| Formula | Case | Functional | Result |
|---|---|---|---|
| second intermediate in the aqueous cleavage of the Si-C bond of Si(OH)3-CH3 (a cluster model of a low-k organosilicate) by acid hydrolysis with H3O⁺ | 1 further explicit water, etchant at 1 mol/L, dissociative path; at this point: with the bond broken and nothing in its place | ωB97M-V/SMD//B3LYP-D4 | Si-C WBO (bond to leaving group) 0.03; central Si atomic charge (IAO) 1.97 e; IAO charge on the leaving C -0.67 e |
| second transition state in the aqueous cleavage of the Si-C bond of SiF3-CH2F (a cluster model of a low-k film, as made or after a plasma) by HF2⁻ | 3 further explicit waters, etchant at 1 mol/L, associative path; at this point: Si-F forms and H transfer | ωB97M-V/SMD//B3LYP-D4 | Si-C WBO (bond to leaving group) 0.70; central Si atomic charge (IAO) 1.92 e; IAO charge on the leaving C -0.39 e; bond order (Wiberg) of the nascent Si–F bond 0.16 |
| the first intermediate in the aqueous cleavage of the Si-C bond of SiF3-CH3 (a cluster model of a low-k organosilicate) by F⁻ | 6 further explicit waters, etchant at 1 mol/L, associative path; at this point: adduct | ωB97M-V/SMD//B3LYP-D4 | Si-C WBO (bond to leaving group) 0.79; central Si atomic charge (IAO) 1.94 e; IAO charge on the leaving C -0.94 e |